Calculated properties

TASK run on Ga₂SeS (Pm, #6), two-dimensional (2D) nanosheet, 2-layer slab finished: hole mass (harmonic mean over directions) = 6.995 m_e
MS0 run on SrSnO₂ (Pmmn, #59) finished: hole mass (harmonic mean over directions) = 1.535 m_e
r²SCAN run on Ba₂SiSe₃S₂ (Cm, #8) finished: hole mass (harmonic mean over directions) = 0.736 m_e, energy of mixing from Ba2SiSe5 and Ba2SiS5 in the Cm structure = 17.52 meV/atom
r²SCAN run on RbK₄CuSb₂ (R3̄m, #166) finished: hole mass (harmonic mean over directions) = 0.939 m_e